Calculated properties

r²SCAN gives Hf3MoC4 [Cmmm] a magnetic moment of 0.00 μB/atom. r²SCAN gives Ca3BSb [Pm-3m] a magnetic moment of 0.00 μB/atom. r²SCAN predicts that Pb3Ti4SnW4O24 [P1, no. 1] has a magnetic moment of 0.00 μB/atom. GGA-PBEsol gives K3C4S [R-3m, no. 166] a magnetic moment of 0.00 μB/atom. r²SCAN+rVV10 gives Y4NiRh3BiTe3 [R3m, no. 160] a magnetic moment of 0.00 μB/atom. r²SCAN+rVV10 predicts that Tb4CoFeAlCrO12 [P-1, no. 2] (remark: 4f moments left out) has a magnetic moment of 0.10 μB/atom. r²SCAN predicts that Sr3Ge2O7 [I4/mmm, no. 139] has a magnetic moment of 0.00 μB/atom. HSE gives CuCdAlS3 [Cm] a magnetic moment of 0.00 μB/atom. r²SCAN predicts that Ca2RuPdH6 [Fm-3m, no. 225] has a magnetic moment of 0.00 μB/atom. r²SCAN+rVV10 gives TlNbS3 [Pnma, no. 62] a magnetic moment of 0.00 μB/atom. r²SCAN+rVV10 predicts that AsTe2 [P21/c, no. 14] has a magnetic moment of 0.00 μB/atom. GGA-PBEsol gives SrLa2B15H2 [I4/mmm, no. 139] a magnetic moment of 0.00 μB/atom.